compound  symmetry  method  average DOS within approximately ±0.4 eV of the Fermi level [states/eV per atom]
Mo<sub>3</sub>Ti<sub>5</sub>  Pmm2, orthorhombic  DFT (PBEsol)  1.433